Calculated properties

GaN, gold on the gallium site (AuGa), defect charge +1, spin magnetic moment 3 μ_B by HSE (remark: from a small supercell, whose images affect the defect strongly) → smallest eigenvalue of the on-site force-constant matrix of Au 8.8 eV/Å², on-site force constant of Au along the intermediate principal axis 8.8 eV/Å², on-site force constant of Au along the stiffest direction 9.2 eV/Å²
zinc-blende Ge0.5Si0.5, gold on the germanium site (AuGe), modeled as ordered, charge state q = -1 by HSE (remark: rough, as its electronic state depends on the k-points; the force constants are rough) → smallest eigenvalue of the on-site force-constant matrix of Au 8.1 eV/Å², on-site force constant of Au along the intermediate principal axis 12.3 eV/Å², on-site force constant of Au along the stiffest direction 12.5 eV/Å²